[RPBE ΔSCF on r²SCAN+rVV10 geometries] bare TiN(100), N atom (in H3N2; bonded to H and N, and to Ti of the surface) of the adsorbed product of the step N2H4 → NHNH2* + H* (N2H4 dissociates at a bond to H), coverage 0.86 per nm² (remark: its lab check passed, but had no case like this; the program warned about the relaxation's electronic state; the product may have lower forms): core-level N 1s binding energy (from the Fermi level, calibrated to one measured line) = 398.18 eV, core-level N 1s binding-energy shift (relative to the substrate's own line) = 0.96 eV
[HSE06 ΔSCF on r²SCAN+rVV10 geometries] clean monoclinic HfO2(-111) slab, N atom (bonded to 2 C and Ta, and to Hf of the surface; one of 2 alike) of intact adsorbed Ta(NMe2)5, areal coverage of 0.76 per square nanometer (remark: its lab check passed, but had no case like this; partly dissociated, with a bond stretched by over 18%): core-level N 1s binding energy (from the vacuum level of the adsorbate-free surface, calibrated to one measured line) = 402.91 eV